## C18H19N (C2)
r2SCAN+rVV10 results
hole mass (at 9° from a): 14 m_e
hole mass (at 9° from the normal to the ab plane): 22 m_e
hole mass (along b): 22 m_e

## orthorhombic MgTeO3 (Pnma, orthorhombic)
r2SCAN meta-GGA results
hole mass (along c): 1.8 m_e
hole mass (along a): 3.8 m_e
hole mass (along b): 7.6 m_e

## monoclinic YBiFe6(BO3)8 (P2, monoclinic)
r2SCAN+U results
hole mass (along b): 2.4 m_e
hole mass (normal to the ab plane): 3.1 m_e
hole mass (along a): 6.0 m_e

## triclinic Ni(AsF6)2 (P-1, triclinic)
r2SCAN+U+rVV10 results
hole mass (at 13° from a): 23 m_e
hole mass (at 14° from [1−10]): 26 m_e

## rhombohedral Fr6PoO6 (R-3, rhombohedral)
r2SCAN+rVV10 results
hole mass (in the ab plane): 6.9 m_e
hole mass (along c): 7.7 m_e

## triclinic C13H9NO4 (P-1, triclinic)
r2SCAN+rVV10 results
hole mass (at 4° from a): 1.5 m_e
hole mass (at 17° from c): 8.8 m_e
hole mass (at 9° from the normal to the ac plane): 42 m_e

## trigonal TlNiAlF6 (P312, trigonal)
r2SCAN+U results
hole mass (in the ab plane): 2.1 m_e
hole mass (along c): 1.1 m_e

## orthorhombic LaN (Pmmn, orthorhombic)
r2SCAN meta-GGA results
hole mass (along a): 0.58 m_e
hole mass (along c): 0.73 m_e
hole mass (along b): 1.1 m_e

## rhombohedral Na7PaO6 (R3, rhombohedral)
r2SCAN meta-GGA results
hole mass (in the ab plane): 5.5 m_e
hole mass (along c): 3.5 m_e

## trigonal Mg4CdTe5 (P3m1, trigonal)
r2SCAN+rVV10 results
hole mass (in the ab plane): 0.67 m_e

## CaCu2O2 (I41/amd)
r2SCAN meta-GGA results
hole mass (in the ab plane): 1.3 m_e
hole mass (along c): 4.5 m_e

## rhombohedral AgAlSe2 (R-3m, rhombohedral)
r2SCAN meta-GGA results
hole mass (in the ab plane): 0.46 m_e
hole mass (along c): 1.1 m_e

## rhombohedral Rb3LiU3Se8 (R-3m, rhombohedral)
r2SCAN+rVV10 results
hole mass (in the ab plane): 3.7 m_e

## orthorhombic Sr2SnTe3 (Immm, orthorhombic)
r2SCAN+rVV10 results
hole mass (along b): 0.13 m_e
hole mass (along a): 3.6 m_e
hole mass (along c): 4.1 m_e

## Li2BaSnTe4 (I-42m)
r2SCAN+rVV10 results
hole mass (in the ab plane): 0.44 m_e
hole mass (along c): 1.3 m_e

## orthorhombic SrSnS3 (Cmcm, orthorhombic)
r2SCAN meta-GGA results
hole mass (along a): 0.50 m_e
hole mass (along c): 1.9 m_e
hole mass (along b): 3.2 m_e

## triclinic Pr5C2Br8 (P-1, triclinic)
r2SCAN+rVV10 results
hole mass (at 4° from a): 0.51 m_e
hole mass (at 9° from b): 2.4 m_e

## triclinic Sr2FeTeO6 (P-1, triclinic)
r2SCAN+U results
hole mass (at 4° from [110]): 3.9 m_e
hole mass (at 4° from [101]): 4.2 m_e
hole mass (at 2° from [011]): 34 m_e

## orthorhombic Rb6O2BrCl (Cmmm, orthorhombic)
r2SCAN+rVV10 results
hole mass (along a): 0.72 m_e
hole mass (along b): 3.7 m_e
hole mass (along c): 4.5 m_e

## triclinic RbAs2F7 (P1, triclinic)
r2SCAN meta-GGA results
hole mass (at 9° from a): 6.8 m_e
hole mass (at 7° from [011]): 15 m_e
hole mass (at 24° from the normal to the ac plane): 26 m_e

## NASICON-type KZr2(PO4)3
r2SCAN meta-GGA results
hole mass (in the ab plane): 1.8 m_e
hole mass (along c): 6.0 m_e

## orthorhombic Rb2VBr6 (Immm, orthorhombic)
r2SCAN+U+rVV10 results
hole mass (along a): 1.2 m_e
hole mass (along b): 1.2 m_e
hole mass (along c): 2.0 m_e

## orthorhombic AgAuSe (Cmcm, orthorhombic)
r2SCAN meta-GGA results
hole mass (along a): 0.27 m_e
hole mass (along b): 1.3 m_e
hole mass (along c): 1.9 m_e

## orthorhombic Sr2ZnAsP (Cmc2_1, orthorhombic)
r2SCAN+rVV10 results
hole mass (along a): 0.20 m_e
hole mass (along b): 1.1 m_e
hole mass (along c): 1.3 m_e

## triclinic C20H16FeN6O10 (P-1, triclinic)
r2SCAN+rVV10 results
hole mass (at 7° from [10−1]): 25 m_e

## Mn2NbV3O12 (C2/m)
r2SCAN+U results
hole mass (at 5° from the normal to the ab plane): 0.84 m_e
hole mass (at 5° from a): 1.3 m_e
hole mass (along b): 7.7 m_e

## hexagonal GdZn3N3 (P6_3/mmc, hexagonal)
r2SCAN meta-GGA results
hole mass (in the ab plane): 0.63 m_e
hole mass (along c): 3.7 m_e

## henmilite Ca2Cu[B(OH)4]2(OH)4 (P-1, triclinic)
r2SCAN meta-GGA results
hole mass (at 20° from a): 4.2 m_e
hole mass (at 5° from [10−1]): 9.3 m_e

## tetragonal Tl2CdSnS4 (I-42m, tetragonal)
r2SCAN+rVV10 results
hole mass (in the ab plane): 0.44 m_e
hole mass (along c): 1.9 m_e

## orthorhombic Rb4Al2S5 (Pna2_1, orthorhombic)
r2SCAN+rVV10 results
hole mass (along a): 5.2 m_e
hole mass (along c): 8.9 m_e
hole mass (along b): 41 m_e

## orthorhombic GaCrSe3 (Pnma, orthorhombic)
r2SCAN meta-GGA results
hole mass (along b): 1.4 m_e
hole mass (along a): 4.3 m_e
hole mass (along c): 5.2 m_e

## rhombohedral TlLaSe2 (R-3m, rhombohedral)
r2SCAN+rVV10 results
hole mass (in the ab plane): 0.48 m_e
hole mass (along c): 0.26 m_e